Calculated properties

With HSE06, we obtain for PtZrGe (11-20) in P63mc, no. 186 (film thickness 6.4 Å) an E_vac − E_F of 4.41 eV.

With PBEsol, we obtain for L12 Fe3Ge (311) (film thickness 6.5 Å) an E_vac − E_F of 4.47 eV.

With PBEsol, we obtain for SnFe3Ge (10-11) in R-3m, no. 166 (film thickness 8.5 Å) an E_vac − E_F of 4.59 eV.

Calculations on the (001) surface of V4SbSe8 in F-43m (10.2 Å film) with optPBE-vdW yield an E_vac − E_F of 5.06 eV.

With r2SCAN, we obtain for Ir8W (001) in I4/mmm, no. 139 (film thickness 5.8 Å) an E_vac − E_F of 5.28 eV.

With r2SCAN+D3(BJ)-ATM, we obtain for RuTi2 (010) in Cmcm, no. 63 (film thickness 13.2 Å) an E_vac − E_F of 4.42 eV.

Calculations on B2 RuV (110) (film thickness 6.3 Å) with r2SCAN+SOC yield an E_vac − E_F of 4.72 eV.

Calculations on BiSnInMg (110) in P4mm, no. 99 (film thickness 14.6 Å) with LDA yield an E_vac − E_F of 4.17 eV.

With PBEsol, we obtain for Pt8Ti (100) in I4/mmm, no. 139 (film thickness 4.1 Å) an E_vac − E_F of 5.41 eV.

Calculations on Mo8V3 (100) in C2/m, no. 12 (film thickness 4.7 Å) with r2SCAN+SOC yield an E_vac − E_F of 4.22 eV.

Calculations on NiSeS (001) in P213, no. 198 (film thickness 5.7 Å) with r2SCAN yield an E_vac − E_F of 5.16 eV.

With PBEsol, we obtain for NiPt2Mg (100) in I4/mmm, no. 139 (film thickness 7.8 Å) an E_vac − E_F of 4.68 eV.